DFT results

crystal & space group & system & functional & remark & result \\
\hline
tetragonal PbTiO3 & P4mm & H on O's site, on the 1b site with 1 Ti neighbours at a mean 1.76 Å & DD-RSH-CAM & a further charge may be stable; this method missed its lab check & highest stable charge 1 e; lowest stable charge 0.00 e \\
interstitial H near the interface of HfO2/SiO2 on Si0.75Ge0.25(001) strained to Si & - & 1.0 Å into the Si0.75Ge0.25 from interface 1, the upper (001) face of Si0.75Ge0.25 against SiO2, bonded to 2 Si at charge +1, bonded to 1 Si at charge -1, Fermi level at the VBM of Si0.75Ge0.25, against H2 molecules & HISS & one site in one model; probably a metastable form; its depth differs with its charge; not checked against measurements & formation energy (charge -1) 1.99 eV \\
amorphous In-Ga-Zn oxide (In:Ga:Zn = 1:1:2) & - & O atom (bonded to 1 In and 2 Ga at 1.87 to 2.03 Å), defect-free, quenched sample 4 & r²SCAN with semicore states & such values missed their lab check; a learned potential made the glass & quadrupole coupling C_Q of ¹⁷O 5.56 MHz \\
α-quartz SiO2 & P3221 & B on Si's site next to F on O's site, charge -1, spin 1/2, about C1 symmetry & DD-PBE0 on HSE06 geometries & this charge is never the stable one & net spin on all the B atoms 0.01 electrons; net spin on all the F atoms 0.11 electrons; net spin on all the O atoms 0.23 electrons; net spin on all the Si atoms 0.66 electrons \\
4H-silicon carbide & - & vacancy–O complex (VSi–OC), 4H polytype, charge 0, spin 1, on the hexagonal site of C and the quasi-cubic site of Si, about Cs symmetry, nucleus: Si with 4 C at 1.82 to 1.90 Å, 1.82 Å from the atom with the most spin, mean of 2 alike, the higher in isotropic coupling's size of 2 such & DD-PBE0 on HSE06 geometries & - & net spin on the atom (in its Voronoi cell) 0.003 electrons \\
Al-doped tetragonal (P42/nmc) ZrO₂ with Al on 6.25% of cation sites and compensating vacancies on 1.56% of O sites & - & epitaxially strained to the (111) plane of the polar phase at +1% biaxial strain, in its own lowest-energy orientation, single Zr₃₀Al₂O₆₃ SQS & r²SCAN+rVV10 & not checked against measurements & mean optical permittivity 4.96 \\
gaseous BOCl⁺ & - & doublet, cation of: chlorooxoboron & ωB97X-D3(BJ) & - & B-O distance 1.303 Å; B-Cl distance 1.607 Å; Cl-B-O angle 180 degrees \\
hexagonal Y₃Ni₇B₂ & P6₃/mmc & r2SCAN-optimized geometry & LAK + Boltzmann transport with a constant relaxation time & the same calculation in r2SCAN missed its lab check on Hall coefficients for a constant mean free path & ordinary weak-field Hall coefficient at 295 K (negative if electron-like) (field along a) -3.06 ×10⁻¹⁰ m³/C; ordinary weak-field Hall coefficient at 295 K (negative if electron-like) (field along c) -3.09 ×10⁻¹⁰ m³/C; ordinary weak-field Hall coefficient at 295 K (negative if electron-like) (averaged over directions) -3.07 ×10⁻¹⁰ m³/C \\
β-Si3N4(0001) with 6.0 NH2 and 6.0 NH per nm² & - & band of the bend of NH bonded to two Si (the higher in wavenumber of 2 such; 3 modes per cell) at the reacting site after the step N-H* + SiH2I2 → N-SiH2I* + HI, 1.5 nm² cell & r²SCAN+rVV10 & such values missed their lab check in r2SCAN+rVV10; the product may have lower forms & harmonic wavenumber of the band's lowest mode 1177 cm-1; harmonic wavenumber of the band's highest mode 1243 cm-1; harmonic wavenumber (as seen by a field normal to the surface) 1233 cm-1; harmonic wavenumber (as seen by a field parallel to the surface) 1196 cm-1 \\
amorphous 2:3:1 indium-gallium-zinc oxide & - & In atom (bonded to 4 O at 2.05 to 2.14 Å), no defects, quench #1 & LAK on r²SCAN geometries & such values missed their lab check, which had only other elements; a learned potential made the glass; the sign means little, as η is near 1 & quadrupole coupling C_Q of ¹¹⁵In -189 MHz \\
SiCl₂(CH₃)₂ on the (111) surface of copper & - & - & rev-vdW-DF2 & - & zero-point energy change on adsorption 0 eV; net Bader charge on the adsorbate -0.03 e; work function change on adsorption (one adsorbate per 0.9 nm²) -0.19 eV; highest harmonic wavenumber of the adsorbate 3033 cm-1 \\
breaking of the Si–N bond by two molecules of aqueous HF in a SiF₃-NHSiH₃ cluster representing silicon nitride & - & associative route in 1 M pre-associated etchant with 3 extra explicit solvent waters & ωB97M-V/C-PCM//B3LYP-D4 & this method missed its lab check; rough, as its top isn't a saddle; ωB97M-V's Si-N barriers are far below those from measured etch rates & Gibbs energy barrier at 25 °C (largest rise from the reactants or any minimum reached first) 47.7 kJ/mol; log10 of the Eyring rate per bond in s⁻¹ (25 °C, 1 mol/L of preassociated etchant) 4.4 \\
gas-phase negative ion formation via e⁻ + ClNO₂ → NO₂⁻ + Cl & - & - & B2GP-PLYP-D3(BJ)//ωB97X-D3(BJ) & not checked against measurements & thermochemical threshold energy at 0 K -0.80 eV \\
defect complex of Hf_Zn and H near the interface of amorphous HfO₂ on amorphous InGaZn₄O₇ & - & 2.1 Å from interface 1 on the amorphous InGaZn₄O₇ side & HSE06 & one site in one model; binding against interstitial H probably comes from the glass's unlike sites, not an attraction; not checked against measurements & binding energy (positive if bound) relative to interstitial H 5.8 Å into the amorphous InGaZn4O7 (Fermi level at mid-gap of amorphous InGaZn4O7) 0.58 eV \\
interstitial H₂ in an amorphous In–Ga–Zn oxide with atomic ratio In:Ga:Zn = 1:1:4 & - & mean across sites adjacent to voids & HISS & a learned potential made the glass; not checked against measurements & lowest single-hop barrier (charge 0, from H2 to one H on metal and a hydroxyl) 0.51 eV; lowest single-hop barrier (charge 0, H2 moves to another place) 0.89 eV \\
hydroxylated m-ZrO₂(1̄11) surface (4.5 bridging OH/nm²) & - & reaction [C5H7O2]* + MoO2Cl2 → Cl* + [C5H7O2]MoO2Cl* at a full inhibitor layer of acetylacetone (enol) (bound by Hacac + OH* → C5H7O2* + H2O; 3.0 per nm²), less one molecule per cell,, 1.33 nm² periodic slab model & r²SCAN+rVV10 & the reference layer relaxed to a lower form & Bader charge of the reacting Zr atom at the transition state 2.67 e; Bader charge of the reacting O atom at the transition state -1.24 e; Bader charge of the reacting Mo atom at the transition state 2.59 e; Bader charge of the reacting Cl atom at the transition state -0.71 e \\